compound & case & theory & remark & result \\
\hline
gaseous ZnMe(OtBu) & name: (tert-butoxo)(methyl)zinc & ωB97X-D3(BJ) & - & Hirshfeld charge on the Zn atom 0.53 e; Hirshfeld charge on the methyl ligand -0.20 e; Hirshfeld charge on the tert-butoxo ligand -0.33 e \\
gaseous Zn(NCO)⁺ & singlet, cation of: (isocyanato)zinc & ωB97X-D3(BJ) & - & Hirshfeld charge on the Zn atom 1.12 e; Hirshfeld charge on the isocyanato ligand -0.12 e \\
gaseous ZnMe(hfac)⁻ & doublet, anion of: (hexafluoroacetylacetonato)(methyl)zinc & ωB97X-D3(BJ) & - & Hirshfeld charge on the Zn atom 0.51 e; Hirshfeld charge on the methyl ligand -0.31 e; Hirshfeld charge on the hexafluoroacetylacetonato ligand -1.2 e; Hirshfeld spin population on the Zn atom 0.01; Hirshfeld spin population on the methyl ligand 0.00; Hirshfeld spin population on the hexafluoroacetylacetonato ligand 0.99 \\
gaseous ZnFCl⁻ & doublet, anion of: chlorofluorozinc & ωB97X-D3(BJ) & - & Hirshfeld charge on the Zn atom 0.02 e; Hirshfeld charge on the F atom -0.49 e; Hirshfeld charge on the Cl atom -0.52 e; Hirshfeld spin population on the Zn atom 0.83; Hirshfeld spin population on the F atom 0.07; Hirshfeld spin population on the Cl atom 0.10 \\
gaseous Zn(NCO) & name: (isocyanato)zinc & ωB97X-D3(BJ) & - & Hirshfeld charge on the Zn atom 0.42 e; Hirshfeld charge on the isocyanato ligand -0.43 e; Hirshfeld spin population on the Zn atom 0.91; Hirshfeld spin population on the isocyanato ligand 0.09 \\
gaseous Zn(MeCp)⁺ & singlet, cation of: (methylcyclopentadienyl)zinc & ωB97X-D3(BJ) & - & Hirshfeld charge on the Zn atom 0.82 e; Hirshfeld charge on the methylcyclopentadienyl ligand 0.18 e \\
gaseous ZnF(OH)⁻ & doublet, anion of: fluoro(hydroxo)zinc & ωB97X-D3(BJ) & - & Hirshfeld charge on the Zn atom -0.01 e; Hirshfeld charge on the F atom -0.52 e; Hirshfeld charge on the hydroxo ligand -0.47 e; Hirshfeld spin population on the Zn atom 0.86; Hirshfeld spin population on the F atom 0.06; Hirshfeld spin population on the hydroxo ligand 0.08 \\
gaseous ZnHCl⁻ & doublet, anion of: chlorohydridozinc & ωB97X-D3(BJ) & - & Hirshfeld charge on the Zn atom -0.19 e; Hirshfeld charge on the H atom -0.26 e; Hirshfeld charge on the Cl atom -0.55 e; Hirshfeld spin population on the Zn atom 0.80; Hirshfeld spin population on the H atom 0.12; Hirshfeld spin population on the Cl atom 0.07 \\
gaseous ZnMe(OAc)⁻ & doublet, anion of: (acetato)(methyl)zinc & ωB97X-D3(BJ) & the ion is at best metastable & Hirshfeld charge on the Zn atom 0.03 e; Hirshfeld charge on the methyl ligand -0.41 e; Hirshfeld charge on the acetato ligand -0.62 e; Hirshfeld spin population on the Zn atom 0.76; Hirshfeld spin population on the methyl ligand 0.15; Hirshfeld spin population on the acetato ligand 0.09 \\
gaseous Zn(vinyl)2⁻ & doublet, anion of: divinylzinc & ωB97X-D3(BJ) & the ion is at best metastable & Hirshfeld charge on the Zn atom 0.01 e; least positive Hirshfeld charge on one vinyl ligand -0.52 e; most positive Hirshfeld charge on one vinyl ligand -0.49 e; Hirshfeld spin population on the Zn atom 0.69; lowest Hirshfeld spin population on one vinyl ligand 0.14; highest Hirshfeld spin population on one vinyl ligand 0.17 \\
gaseous ZnEt(NMe2) & name: (dimethylamido)(ethyl)zinc & ωB97X-D3(BJ) & - & Hirshfeld charge on the Zn atom 0.50 e; Hirshfeld charge on the ethyl ligand -0.21 e; Hirshfeld charge on the dimethylamido ligand -0.29 e \\